DFT results

Crystal; Case; Method; Remark; Result
an adlayer of Cp on Al-terminated D023-ZrAl3(110); 2.45 nm² cell; rev-vdW-DF2; not checked against measurements; "E_f per adsorbate at 3.7 nm⁻² (average, referenced to CH4(g) and H2(g)) 5.21 eV; E_f per adsorbate at 4.1 nm⁻² (average, referenced to CH4(g) and H2(g)) 5.30 eV; E_f per adsorbate at 4.5 nm⁻² (average, referenced to CH4(g) and H2(g)) 5.47 eV; E_f per adsorbate at 4.9 nm⁻² (average, referenced to CH4(g) and H2(g)) 5.66 eV"
an adlayer of C2H5 on Al-terminated Ni2Al3(10-11); 1.21 nm² cell; rev-vdW-DF2; not checked against measurements; "E_f per adsorbate at 6.6 nm⁻² (average, referenced to CH4(g) and H2(g)) 0.91 eV; E_f per adsorbate at 8.3 nm⁻² (average, referenced to CH4(g) and H2(g)) 1.14 eV"
CH2CHCH2/Ir(100); 1.19 nm² surface supercell; r²SCAN+rVV10//rev-vdW-DF2; -; "E_f per adsorbate at 0.8 nm⁻² (average, referenced to CH4(g) and H2(g)) 1.33 eV; E_f per adsorbate at 1.7 nm⁻² (average, referenced to CH4(g) and H2(g)) 1.34 eV; E_f per adsorbate at 2.5 nm⁻² (average, referenced to CH4(g) and H2(g)) 1.35 eV; E_f per adsorbate at 3.4 nm⁻² (average, referenced to CH4(g) and H2(g)) 1.36 eV; E_f per adsorbate at 4.2 nm⁻² (average, referenced to CH4(g) and H2(g)) 1.58 eV; E_f per adsorbate at 5.0 nm⁻² (average, referenced to CH4(g) and H2(g)) 1.94 eV"
adlayer of atomic Al on Al/Cu-terminated η2-CuAl(001) (axes b < c < a); 1.23 nm² surface supercell; r²SCAN+rVV10//rev-vdW-DF2; "not checked against measurements; the surface itself rearranges"; mean energy of formation per adsorbate from Al(s) at 16.2 per nm² 0.05 eV